formula & system & functional & remark & result \\
\hline
fluorinated monoclinic HfO2(-111), with 18.3 F per nm² & one impact of a neutral 25 eV H atom, incident along the normal, aimed at a point 0.1 Å from the highest Hf atom, on a line that passes 0.54 Å from F 1.8 Å above the top and 0.10 Å from Hf at the top, slab at 0 K & r2SCAN molecular dynamics & not checked against measurements; one trajectory, not a mean & kinetic energy of the scattered H 22.55 eV; ratio of outgoing to incoming kinetic energy for scattered hydrogen 90.2 %; exit angle of the scattered H from the surface normal 50 °; H scattering angle on reflection (0 = undeflected) 130 ° \\
clean Ru(0001) & one impact of a neutral 25 eV H atom, launched straight down at a 0 K slab, toward a spot 0.1 Å from the highest Ru atom, on a line 0.10 Å from a top Ru and 1.48 Å from another Ru 2.0 Å below the top & r2SCAN molecular dynamics & not checked against measurements; the pseudopotentials make the closest collision's repulsion too high; the error in the total energy is over a tenth of the energy lost; one trajectory, not a mean; leaves out the loss to the electrons, which may be larger & kinetic energy of the scattered H 24.13 eV; ratio of outgoing to incoming kinetic energy for scattered hydrogen 96.5 % \\